Computed values

PBEsol gives CaCo$_{2}$SiSb in I4mm a mean atomic volume of 16.7 Å³/atom.

r²SCAN predicts that Cu$_{2}$HgSiSSe$_{3}$ in Cm has a mean atomic volume of 21.6 Å³/atom.

BEEF-vdW gives SrAuZnGa in R3m a mean atomic volume of 24.7 Å³/atom.

r²SCAN predicts that SrMg$_{2}$P$_{2}$ in P$\bar{3}$m1 has a mean atomic volume of 23.2 Å³/atom.

optB88-vdW gives Ba2HFBr2 in P-4m2 a mean atomic volume of 25.4 Å³/atom.

r²SCAN gives ScTiNO$_{2}$ in I2$_{1}$2$_{1}$2$_{1}$ a mean atomic volume of 10.8 Å³/atom.

SevenNet-l3i5 (machine-learned potential) predicts that Y$_{2}$ScRh$_{3}$Ni$_{3}$In$_{3}$ in Imm2 has a mean atomic volume of 17.5 Å³/atom.

rVV10 predicts that HgRhNiIn in F-43m has a mean atomic volume of 17.0 Å³/atom.